Simulation summary

We ran transition-state theory on optB88-vdW//r²SCAN+rVV10 on PH3 adsorbed on amorphous SiO2 with 4.1 OH per nm² (1.45 nm² cell, gas at 10 Pa) (remark: not checked against measurements; one patch of a glass that a learned potential made; the slab has a lower form) and found that its log10 θeq of the intact molecule at 250 °C, neglecting reactions is -5.9.
When (cyclopentadienyl)tris(dimethylamido)hafnium adsorbed on a full inhibitor layer of (dimethylamino)trimethylsilane (bound by SiMe3(NMe2) → SiC5H14N* + ½ H2; 1.9 per nm²) on Ru(0001) (clean surface) (1.57 nm² slab cell, gas phase at 10 Pa) is calculated with transition-state theory on r²SCAN+rVV10 (remark: not checked against measurements; with estimated vibrations), the log10 θeq of the intact molecule at 250 °C, neglecting reactions is -13.7.
We ran transition-state theory on optB88-vdW//r²SCAN+rVV10 on MoCl5 adsorbed on a full inhibitor layer of pentanenitrile (bound by BuCN → C5H8N* + ½ H2; 2.7 per nm²) on W(110) (clean surface) (1.48 nm² slab cell, gas phase at 10 Pa) (remark: not checked against measurements; with estimated vibrations) and found that its log10 θeq of the intact molecule at 400 °C, neglecting reactions is -2.1.
We ran transition-state theory on optB88-vdW//r²SCAN+rVV10 on HfCl4 adsorbed on a full inhibitor layer of (dimethylamino)trimethylsilane (bound by SiMe3(NMe2) + H* → SiC3H9* + C2H7N; 2.7 per nm²) on amorphous Al2O3 with 7.2 OH/nm² (1.11 nm² slab cell, gas phase at 10 Pa) (remark: not checked against measurements; one patch of a glass that a learned potential made; the slab has a lower form; with estimated vibrations) and found that its log10 θeq of the intact molecule at 250 °C, neglecting reactions is -6.8.
When chlorotrimethylsilane adsorbed on amorphous Si3N4 with surface densities of 4.3 NH2 and 4.3 NH per nm² (1.16 nm² slab cell, gas phase at 10 Pa) is calculated with transition-state theory on ωB97M-V//r²SCAN+rVV10 (remark: not checked against measurements; one patch of a glass that a learned potential made; the slab has a lower form), the log10 θeq of the intact molecule at 250 °C, neglecting reactions is -6.9.
We ran transition-state theory on r²SCAN+rVV10 on WCl5 adsorbed on bare Cu(111) (0.88 nm² cell, gas at 10 Pa) and found that its log10 θeq of the intact molecule at 250 °C, neglecting reactions is 0.0.